PBEsol on r²SCAN+rVV10 geometries predicts that an unsupported 8-cation-layer HfO2 (112) slab cleaved from the tetragonal P42/nmc phase (3 adsorbed H2O per face per 36 Å² surface unit cell, indices based on a 3.6 × 3.6 × 5.2 Å unit cell) (remark: the same calculation in r2SCAN+rVV10 missed its lab check; it may have no barrier to the lower form; only metastable) has a surface energy (mean of both faces, relative to the crystal and free H2O at 0 K) of -0.2 J/m² and an energy change from the bare film (per H2O taken up, negative if favorable) of -1.462 eV. LDA on r²SCAN+rVV10 geometries predicts that an unsupported 2-cation-layer (111) slab cleaved from ferroelectric o-ZrO2 (Pca21) (polar along c, added OH⁻/H⁺ ion pairs at 1 per 46 Å² cell, anion on the positive face and cation on the negative) (remark: not checked against measurements) has a surface energy (mean of both faces, relative to the crystal and free H2O at 0 K) of 1.1 J/m², an energy relative to the bulk monoclinic (P21/c) phase and free H2O at 0 K of 824.9 meV per cation, an energy of the crystal that it was cut from relative to the bulk monoclinic (P21/c) phase of 40.1 meV per cation and an energy change from the bare film (per pair of charges put on the faces, taking up H2O, negative if favorable) of -1.768 eV. r²SCAN+rVV10 gives a free-standing (010) film of 6 cation layers cut from polar orthorhombic (Pca21) Hf0.5Zr0.5O2 (polar axis c, Hf and Zr in alternate planes, at -3% biaxial strain, bare) (remark: not checked against measurements) a surface energy (mean of both faces, relative to the equally strained crystal) of 2.2 J/m², an energy relative to the bulk monoclinic (P21/c) phase without strain of 701.3 meV per cation, an energy of the equally strained crystal that it was cut from relative to the bulk monoclinic (P21/c) phase without strain of 119.5 meV per cation and a magnitude of the difference between its faces' vacuum levels of 0.00 eV.